Computed values

| formula | space group | method | result |
|---|---|---|---|
| Tl5SbSe4 | C2/m, monoclinic | r2SCAN+rVV10 | energy offset between the first and second valence bands 0.45 eV |
| BaMg7Al5 | Imm2, orthorhombic | r²SCAN | interband part of Im ε(ω) at a photon energy of 3 eV 8.5; interband part of Im ε(ω) at a photon energy of 5 eV 2.1 |
| Sr3Cu2O6 | I4/mmm | r²SCAN | shear modulus G 61.1 GPa; modulus of elasticity 156 GPa; Poisson's ratio 0.28; density ρ 5.50 g cm⁻³; K 117 GPa; Ranganathan–Ostoja-Starzewski anisotropy index 0.26 |
| Ca2MgNi3As4 | P-4m2 | HSE | calculated VBM–CBM gap 0.0 eV |
| SbPS4 (antimony thiophosphate) | P-1, triclinic | r2SCAN+rVV10 | electron DOS effective mass 2.8 m_e; Nc at 300 K 1.2e+20 per cm³; energy separation between the two lowest conduction bands 0.00 eV; effective mass (holes) 3.8 m_e; valence-band density-of-states effective mass 3.5 m_e; Nv at 300 K 1.6e+20 per cm³ |
| Hf2NiAu3Al2 | P3m1 | r²SCAN | interband part of Im ε(ω) at a photon energy of 0.5 eV 40; interband part of Im ε(ω) at a photon energy of 0.75 eV 20; interband part of Im ε(ω) at a photon energy of 1 eV 23; interband part of Im ε(ω) at a photon energy of 1.25 eV 20; interband part of Im ε(ω) at a photon energy of 1.5 eV 21; interband part of Im ε(ω) at a photon energy of 2 eV 16 |
| BaSrZn3 | Cmcm, orthorhombic | r2SCAN+rVV10 | average Ba Bader charge 0.97 e; average Sr Bader charge 1.35 e; average Zn Bader charge -0.77 e |
| K2LaPuO6 | Fm-3m | r2SCAN+U | ΔHf -2.7 eV per atom |